Simulation summary

## As2 Sn1 Y1 (space group P4/mmm)
PBEsol results
compression modulus: 75 GPa

## Ba1 N2 (space group I4/mmm)
PBEsol results
compression modulus: 66 GPa

## ZrPdCu4 (space group F-43m)
HSE06 results
compression modulus: 151 GPa

## Ag3 Bi6 Ni1 Pt2 (space group R-3)
HSE06 results
compression modulus: 75 GPa

## Al1 Ni1 Ru1 Ti1 (space group F-43m)
LDA results
compression modulus: 217 GPa

## H2 Pd1 Rb2 (space group I4/mmm)
PBEsol results
compression modulus: 17 GPa

## Hf1 S8 V2 W1 (space group Pmm2)
HSE06+D3(BJ) results
compression modulus: 59 GPa

## C3 Ge1 Si1 Sn5 (space group Cm)
PET-MAD-S 1.6 (machine-learned potential) results
compression modulus: 88 GPa

## Cd1 Hg1 S4 Zn2 (space group P-42m)
PET-OMat-S (machine-learned potential) results
compression modulus: 59 GPa

## Hf2CO (space group P4/mmm)
PBEsol results
compression modulus: 248 GPa

## Mg1 Se5 Zn4 (space group I-4)
SevenNet-l3i5 (machine-learned potential) results
compression modulus: 54 GPa

## Au2 Sn2 Sr1 (space group I4/mmm)
MACE-MPA-0 (machine-learned potential) results
compression modulus: 55 GPa